{"formula": "titanium vanadium germanide (TiVGe)", "sg": "I4/mmm", "xc": "DFT-PBEsol", "⟨ρλ⟩ (orientational average) [10⁻¹⁶ Ω m²]": 13.66, "resistivity–mean free path product in the basal plane [10⁻¹⁶ Ω m²]": 12.84, "ρλ along the c-axis [10⁻¹⁶ Ω m²]": 15.67, "E − E(P4/nmm) [meV/atom]": 1.74, "Poisson's ratio (Hill)": 0.325}
{"formula": "cesium rubidium potassium antimonide (CsRbKSb)", "sg": "F-43m", "xc": "DFT-HSE06", "volume per atom [Å³ per atom]": 43.1}
{"formula": "BaIrNiCu", "sg": "R3m", "case": "+1.6% biaxial strain in the (0001) plane", "xc": "DFT (LDA)", "volume per atom [Å³ per atom]": 20.3}
{"formula": "zinc-blende InSb", "sg": "F-43m", "case": "at 2 GPa", "xc": "DFT-HSE06", "calculated band gap [eV]": 0.57, "experiment": "InSb (F-43m) at ambient pressure: band gap 0.17 eV (298 K, direct)"}
{"formula": "iron cobalt sulfide (FeCoS2)", "sg": "P-4m2", "xc": "rVV10", "bulk modulus B [GPa]": 56}
{"formula": "tantalum indium carbide (Ta2InC)", "sg": "R3m", "case": "in the unit cell of Hf2InC", "xc": "PET-OMAD-S (machine-learned potential)", "lowest zone-center optical phonon frequency (negative if imaginary) [cm⁻¹]": 58.03}
{"formula": "InGaPBi", "sg": "Cc", "xc": "DFT-r2SCAN", "mass per unit volume [g cm⁻³]": 6.246, "average nearest-neighbor distance ⟨dNN⟩ [Å]": 2.524, "length of lattice vector a [Å]": 8.676, "lattice constant b [Å]": 8.674, "unit-cell edge length c [Å]": 7.340, "conventional unit cell angle β [degrees]": 125.2}
{"formula": "AsSAt", "sg": "P21/m", "xc": "DFT-r2SCAN", "reciprocal of the direction-averaged inverse hole effective mass [m_e]": 0.536}
{"formula": "TiMnAl2 intermetallic", "sg": "P4/mmm", "xc": "DFT-r2SCAN", "remark": "doubtful", "volume per atom [Å³ per atom]": 14.9}
{"formula": "ZrRhPtPd intermetallic", "sg": "Pmmm", "xc": "mBEEF", "density of states N(E) averaged over approximately EF ± 0.2 eV [states/eV per atom]": 0.708, "average Fermi velocity [10⁵ m/s]": 3.502}
{"formula": "PtSnS2Se2", "sg": "Cm", "xc": "rev-vdW-DF2", "mass per unit volume [g cm⁻³]": 6.600, "average nearest-neighbor distance ⟨dNN⟩ [Å]": 2.491, "length of lattice vector a [Å]": 12.89, "lattice constant b [Å]": 3.720, "unit-cell edge length c [Å]": 6.431, "conventional unit cell angle β [degrees]": 119.0}
{"formula": "sodium magnesium zirconium selenide (Na2MgZrSe4)", "sg": "P2/m", "case": "(010)-plane biaxial strain: +1%, cell clamped out of plane", "xc": "DFT-r2SCAN", "average nearest-neighbor distance ⟨dNN⟩ [Å]": 2.784, "shortest bond length from Se to its first coordination sphere [Å]": 2.700, "maximum first-shell bond length around selenium [Å]": 3.063}